DFT results

Q: What does r2SCAN on HSE06 geometries give for Ir on Al's site in wurtzite AlN (space group P63mc) (charge -2, spin 1, about C3v symmetry, nucleus: Al with 4 N at 1.83 to 1.93 Å, 3.09 Å from the atom with the most spin, mean of 6 alike) (remark: the isotropic part lacks core polarization)?
A: The ²⁷Al isotropic hyperfine coupling constant is -3.15 MHz and the ²⁷Al anisotropic hyperfine constant b (A∥ = a + 2b) is 0.62 MHz.

Task: estimate the hybrid DFT (HSE06) result for the chlorine–lanthanum complex (Cl_O–La_Zr) in baddeleyite (zirconia) (charge +1, spin 1/2, on the O site with 3 Zr at a mean 2.09 Å, about C1 symmetry, nucleus: Zr with 6 O at 2.03 to 2.32 Å and 1 Cl at 2.49 Å, 2.32 Å from the atom with the most spin) (remark: this charge is never the stable one).
Answer: CQ(⁹¹Zr) 63.3 MHz, η 0.82, net unpaired spin inside the atomic Voronoi polyhedron -0.008 electrons, s-projected spin magnetization within the atom's PAW sphere -0.001 electrons and d-projected spin magnetization within the atom's PAW sphere -0.005 electrons

Task: estimate the ωB97M-V//ωB97X-D3(BJ) result for the gas-phase abstraction Rh(EtCp)(chd) + H → Rh(cyclo[CH2CHCHCHCHCH])(EtCp) + H2 (chd: 1,3-cyclohexadiene) (remark: this method missed its lab check on transition metals' reaction enthalpies).
Answer: heat of reaction ΔH at 298 K -94.1 kJ mol⁻¹, molar Gibbs energy change on reaction at 100 °C and a pressure of 1 bar -104.4 kJ mol⁻¹, molar Gibbs energy change on reaction at 200 °C and a pressure of 1 bar -107.3 kJ mol⁻¹, molar Gibbs energy change on reaction at 300 °C and a pressure of 1 bar -110.2 kJ mol⁻¹ and molar Gibbs energy change on reaction at 400 °C and a pressure of 1 bar -113.1 kJ mol⁻¹

Q: What does HSE06 on r2SCAN geometries give for an O atom (bonded to 3 Ga; 3.24 Å from the defect) at an O vacancy holding one H (charge -1; as H on metal; the missing O was bonded to 3 Ga; nearest metals Ga at 1.9 Å, Ga at 1.9 Å, Ga at 2.0 Å, Ga at 2.6 Å and Ga at 3.2 Å) in Ga₂O₃ (amorphous) (remark: such values missed their lab check; a learned potential made the glass; metals trap two of the electrons)?
A: The ¹⁷O QCC (C_Q) is 5.93 MHz.

Q: What does DFT (r2SCAN) give for an O atom (neighbours Ga at 1.90 Å (which has 4 O), In at 2.23 Å (5 O), In at 2.26 Å (6 O), In at 2.28 Å (6 O); 3.59 Å from the defect) at an O vacancy with one H 4.2 Å away (charge -1; as H on metal; the missing O was bonded to 1 In and 2 Ga; the metals nearest to the vacant site are Zn at 1.7 Å, In at 1.8 Å, In at 2.3 Å, In at 2.4 Å and Ga at 3.5 Å) in amorphous mixed oxide of indium, gallium and zinc in the atomic proportions 4:1:1 (remark: not checked against measurements; a learned potential made the glass; metals trap two of the electrons, and in HSE06 such forms are almost never as stable as charge +1; without the cell's charged background, about 0.2 eV higher per unit of positive charge; with the core hole its sign may differ)?
A: The initial-state ΔBE(O 1s) vs. the O mean in the defect-free film is -0.21 eV and the O 1s binding energy shift in the initial-state approximation, relative to the same atom without the defect is -0.41 eV.

Task: estimate the optB88-vdW//rev-vdW-DF2 result for the reaction Mo(CH2CHCHCH2)3* → Mo(CH2CHCHCH2)2(CH2CHCCH2)* + H* on Mo(110) precovered with 1.7 CH2CHCHCH2 per nm² (1.75 nm² cell) (remark: the same calculation in rev-vdW-DF2 missed its lab check on clean surfaces' barriers; any barrier to entering the layer is left out).
Answer: apparent activation energy relative to the gas-phase reactant -2.84 eV

Task: estimate the hybrid DFT (HSE06) result for the lutetium–tin complex (Lu_Hf–Sn_Hf) in monoclinic hafnium oxide (charge +1, spin 1, about C1 symmetry, nucleus: O with 2 Hf at 2.12 to 2.21 Å and 1 Lu at 2.23 Å, with the most spin).
Answer: Fermi contact hyperfine coupling a_iso of ¹⁷O -22.2 MHz, axial component of the ¹⁷O hyperfine tensor, (A∥ − A_iso)/2 -59.2 MHz, ¹⁷O nuclear quadrupole coupling e²Qq/h -14.1 MHz, η 0.08, net unpaired spin inside the atomic Voronoi polyhedron 0.792 electrons and s-projected spin magnetization within the atom's PAW sphere 0.011 electrons

Task: estimate the LAK on r2SCAN geometries result for an O atom (bonded to 3 In and 1 Ga at 1.92 to 2.25 Å) in amorphous InGaO_x (In/Ga = 2/1) (quenched sample no. 7, free of defects) (remark: such values missed their lab check; a learned potential made the glass).
Answer: ¹⁷O QCC (C_Q) -1.71 MHz

Task: estimate the DFT (r2SCAN) result for CuI (space group F-43m) (in tension along [110], other stresses relaxed).
Answer: frequency of the softest non-translational phonon mode in a small supercell under 10% tensile strain (negative values denote imaginary modes) 1.11 THz and frequency of the softest non-translational phonon mode in a small supercell under 15% tensile strain (negative values denote imaginary modes) 0.74 THz

Task: estimate the r2SCAN+rVV10 result for the reaction HF(g) → HF(surface, split or whole) on rearranged form of fluorinated α-Al2O3(1-102), with terminal F and bridging F, after adsorbing 3.3 HF per nm² (1.22 nm² cell) (remark: not checked against measurements; a rebuilt layer, which a real surface needn't reach).
Answer: coverage-averaged reaction energy, 0 → this coverage -1.65 eV and mean reaction energy between 1.6 nm⁻² and this coverage -1.69 eV

Q: What does hybrid DFT (HSE06) give for P on Si's site with added H near the interface of nitrided SiO2 on the polar faces of 4H-SiC (4H-SiC (0001) Si-face/SiO₂ after nitridation, interface 1, 0.7 Å into the 4H-SiC) (remark: one site in one model)?
A: The spin-only total magnetic moment of the supercell, charge state +2 is 0.00 μ_B.

Task: estimate the r2SCAN+rVV10 on rev-vdW-DF2 geometries result for an ordered monolayer of the phosphonic acid C10H6F17O3P (R-PO(OH)2 → RPO3* + H2, R = 1H,1H,2H,2H-perfluorodecyl) on pristine (111) facet of Au (1-molecule cell, 3.43 molecules/nm²) (remark: this kind of calculation missed its lab check; such changes were mostly too negative; without the herringbone reconstruction).
Answer: work-function modification Δϕ due to the coating 2.13 eV